Simulation summary

[r2SCAN+rVV10] amorphous InGaZnO4 with 6.9 OH per nm², F atom (in F6Mo; bonded to Mo, and to Zn of the surface) of reacted MoF6 (turned into F6MoO (with O from the slab, on In and Zn)), coverage 0.86 per nm² (remark: one small patch, and a learned potential made the glass; the surface is metastable, as it has a lower form; other products may be lower): bond length F-Mo = 2.07 Å, bond length F-Zn (to the surface) = 2.06 Å, height above the adsorbate-free surface's top heavy atom = 0.1 Å
[rev-vdW-DF2//r2SCAN+rVV10] bare Co(0001), tetrakis(dimethylamido)hafnium adsorbed on a full inhibitor layer of butanethiol (bound by BuSH → C4H9S* + ½ H2; 6.1 per nm²), less one molecule per cell,, 1.47 nm² cell (remark: not checked against measurements): molecular adsorption energy (negative if bound) = -0.48 eV
[ωB97M-V/C-PCM//B3LYP-D4] aqueous cleavage of the Si-O bond of SiH3-OSiH3 (a cluster model of hydrogen silsesquioxane) by acid hydrolysis with H3O⁺, 3 further explicit waters, etchant at 1 mol/L, associative path (remark: this method missed its lab check; probably too high, as the hydronium must stay beside the bond): Gibbs energy of the reactant complex relative to the separated reactants (25 °C) = 43.0 kJ/mol, Gibbs energy of the first intermediate relative to the separated reactants (adduct, 25 °C) = 77.8 kJ/mol, Gibbs energy of the second transition state relative to the separated reactants (H transfer, 25 °C) = 70.6 kJ/mol, Gibbs energy of the second intermediate relative to the separated reactants (adduct, 25 °C) = 65.0 kJ/mol, Gibbs energy of the third transition state relative to the separated reactants (Si-O breaks and H transfer, 25 °C) = 69.3 kJ/mol, Gibbs energy of the product complex relative to the separated reactants (25 °C) = 51.8 kJ/mol
[ωB97X-D3(BJ)] gaseous ReO2F, name: fluorodioxorhenium: zero-point energy = 0.223 eV
[rev-vdW-DF2//r2SCAN+rVV10] AlMe3 on H-terminated Si(100)-(2×1) with one H per dimer atom, coverage 0.85 per nm², intact (remark: not checked against measurements): adsorption energy (against half a free Al2Me6 molecule) = -0.05 eV
[rev-vdW-DF2 on r2SCAN+rVV10 geometries] borosilicate glass with four B to 15 Si (modelled as Si30B8O72), reaction B-O + NH3 → B-NH2 + H-O of one molecule with one B-O bond, at one 1.36 Å bond picked as typical, with the attacked B bonded to 3 O, and the leaving O to 1 B and 1 Si at an angle of 145° to the bond (remark: barely checked against measurements; the glass is a bond-switching model; other bonds change too; probably about 0.2 eV too low, to judge by coupled cluster on molecules; includes the molecule's move from another atom, where it may react more easily): activation barrier (from the molecule's lowest state beside the bond) = 1.79 eV
[binary-encounter-Bethe (BEB) theory on Hartree-Fock orbitals with an ωB97M-V threshold] gaseous CrOCl, name: chlorooxochromium (remark: not checked against measurements; its ionization threshold is unsure; Hartree-Fock's electronic state may differ from DFT's): total electron-impact ionization cross section at 10 eV = 0.0193 Å², total electron-impact ionization cross section at 12 eV = 0.109 Å², total electron-impact ionization cross section at 15 eV = 0.921 Å², total electron-impact ionization cross section at 20 eV = 2.56 Å², total electron-impact ionization cross section at 30 eV = 4.83 Å², total electron-impact ionization cross section at 50 eV = 6.80 Å²
[harmonic transition-state theory on r2SCAN+rVV10//rev-vdW-DF2] NH2* + O* → NH* + OH* on Cu(111) (remark: the same calculation in rev-vdW-DF2 missed its lab check on barriers): log10 of the forward rate constant in s⁻¹ (200 °C, per site at unit coverages) = 6.4, log10 of the forward rate constant in s⁻¹ (300 °C, per site at unit coverages) = 7.6, log10 of the forward rate constant in s⁻¹ (400 °C, per site at unit coverages) = 8.4, log10 of the backward rate constant in s⁻¹ (300 °C, per site at unit coverages) = 5.3